Calculated properties

With r²SCAN, we obtain for Y$_{2}$PS (P4/mmm, no. 123) a product of resistivity and electron mean free path along the least favourable axis of 17.4 ×10⁻¹⁶ Ω m².
With r²SCAN, we obtain for Y5MgAg6 (Immm) a product of resistivity and electron mean free path along the least favourable axis of 20.1 ×10⁻¹⁶ Ω m².